Calculations on the (100) surface plane of eta2-AlCu (6.0 Å film) with MACE-MPA-0 (machine-learned potential) yield a surface energy γ of 1.3 J/m².

With DFT-PBEsol, we obtain for the (010) surface plane of LuSc2N3 (space group Immm) (6.9 Å film) (remark: doubtful: it includes the strain energy of another functional's geometry) a surface energy γ of 1.4 J/m².

With MEAM (force field), we obtain for the (001) surface of Ni (space group Fm-3m) (5.2 Å film) a surface energy γ of 1.9 J/m². In the lab, Ni (Fm-3m) shows a mean surface energy of 2.28 J/m².

With DFT-PBEsol, we obtain for the (100) surface plane of MnVO4 (space group Cmmm) (12.6 Å film) a surface energy γ of 0.8 J/m².

With PET-OMAD-S (machine-learned potential), we obtain for the (010) surface plane of FeB-type YNi (4.1 Å film) a surface energy γ of 1.3 J/m².

Calculations on the (110) surface plane of VNiSi (space group F-43m) (9.6 Å film) with PET-OMat-S (machine-learned potential) yield a surface energy γ of 2.0 J/m².

With PET-OMat-S (machine-learned potential), we obtain for the (111) surface plane of Au (11.8 Å film) a surface energy γ of 0.6 J/m². Experiment gives Au (Fm-3m) a mean surface energy of 1.41 J/m² (near melting point).

Calculations on the (100) surface plane of Hf4CP4 (space group I4/mmm) (9.1 Å film) with PET-OMat-S+D3(BJ) (machine-learned potential) yield a surface energy γ of 1.0 J/m².

Calculations on the (101) surface plane of Zr2Ir (space group I4/mcm) (10.6 Å film) with DFT-PBEsol yield a surface energy γ of 2.0 J/m².

Calculations on the (010) surface plane of Ga2AlAsSb2 (space group Imm2) (8.6 Å film) with PBE+D3(BJ) (remark: doubtful: it includes the strain energy of another functional's geometry) yield a surface energy γ of 0.7 J/m².

Calculations on the (11-20) surface of GaAlNP (space group P3m1) (3.5 Å film) with PET-OMAD-S+D3(BJ) (machine-learned potential) yield a surface energy γ of 0.8 J/m².

With DFT-PBEsol, we obtain for the (11-20) surface plane of GaAlPSb (space group R3m) (6.1 Å film) a surface energy γ of 0.7 J/m².

With DFT-PBE, we obtain for the (0001) surface plane of KMo3Te3 (space group P63/m) (11.4 Å film) (remark: doubtful: it includes the strain energy of another functional's geometry) a surface energy γ of 0.7 J/m².

With DFT-PBEsol, we obtain for the (110) surface plane of InSn (space group P4/mmm) (4.7 Å film) (remark: doubtful: it includes the strain energy of another functional's geometry) a surface energy γ of 0.6 J/m².

Calculations on the (010) surface plane of FeSb2 (space group Pnnm) (9.6 Å film) with DFT (r2SCAN) (remark: doubtful: it includes the strain energy of another functional's geometry) yield a surface energy γ of 1.1 J/m².

Calculations on the (010) surface plane of TaWMo (space group Amm2) (9.0 Å film) with DFT-PBEsol yield a surface energy γ of 3.2 J/m².

With DFT (r2SCAN), we obtain for the (10-10) surface plane of anti-CdI2-type Ta2C (10.7 Å film) a surface energy γ of 3.9 J/m².

With revPBE, we obtain for the (100) surface plane of white tin (Sn) (5.9 Å film) (remark: doubtful: it includes the strain energy of another functional's geometry) a surface energy γ of 0.3 J/m². Experimentally, Sn (I41/amd) has a mean surface energy of 0.685 J/m² (solid-vapour, at the melting point).

Calculations on the (010) surface plane of TiSi (space group Cmmm) (8.4 Å film) with DFT-PBE yield a surface energy γ of 1.2 J/m².

Calculations on the (11-20) surface plane of MgInAlO4 (space group R3m) (4.9 Å film) with MACE-MPA-0+D3(BJ) (machine-learned potential) yield a surface energy γ of 1.5 J/m².

Calculations on the (010) surface plane of Pt2SiGe (space group Pmc21) (6.1 Å film) with DFT-PBE yield a surface energy γ of 1.6 J/m².

Calculations on the (001) surface plane of bcc In (9.3 Å film) with r2SCAN+D4 yield a surface energy γ of 0.5 J/m². In experiments on In (I4/mmm), the mean surface energy is 0.6 J/m².

With DFT (r2SCAN), we obtain for the (11-20) surface plane of In2GaP3 (space group P3m1) (10.1 Å film) a surface energy γ of 0.7 J/m².

Calculations on the (001) surface plane of ZnSb2O6 (space group P42/mnm) (18.7 Å film) with DFT-PBEsol yield a surface energy γ of 2.1 J/m².

With DFT-PBE, we obtain for the (010) surface plane of NbSn2 (space group Fddd) (7.4 Å film) a surface energy γ of 1.1 J/m².

With PET-MAD-S 1.6 (machine-learned potential), we obtain for the (100) surface plane of Ti4NbN5 (space group I4/m) (10.2 Å film) a surface energy γ of 1.8 J/m².

With DFT (r2SCAN), we obtain for the (001) surface plane of RuCo4 (space group C2/m) (5.3 Å film) (remark: doubtful: it includes the strain energy of another functional's geometry) a surface energy γ of 2.8 J/m².

With DFT-PBEsol, we obtain for the (010) surface plane of SiO2 (space group Pna21) (7.0 Å film) a surface energy γ of 2.0 J/m². Experiment gives SiO2 (amorphous, fused silica) a mean surface energy of 0.3 J/m² (approximate, solid-vapour).

Calculations on the (001) surface of Pd (space group Fm-3m) (17.6 Å film) with DFT (r2SCAN) yield a surface energy γ of 1.7 J/m². In experiments on Pd (fcc, Fm-3m), the mean surface energy is 2.1 J/m².

Calculations on the (11-20) surface plane of GaAlSb2 (space group R3m) (6.6 Å film) with DFT-PBE yield a surface energy γ of 0.5 J/m².

Calculations on the (0001) surface of hexagonal La2O3 (space group P-3m1) (12.4 Å film) with MACE-MPA-0 (machine-learned potential) yield a surface energy γ of 0.7 J/m².

With PET-OMat-S (machine-learned potential), we obtain for the (10-10) surface of breithauptite (NiSb) (space group P63/mmc) (10.3 Å film) a surface energy γ of 0.9 J/m².